Calculated properties

## C40H28N2NiO6 (space group #2)
r2SCAN+rVV10 results
electron density of states mass: 2.6 m_e
effective density of conduction states at 300 K: 1.1e+20 per cm³
distance to the next conduction band of its spin: 0.26 eV
distance to the conduction bottom of the other spin: 0.00 eV
hole mass: 3.2 m_e
hole density of states mass: 2.8 m_e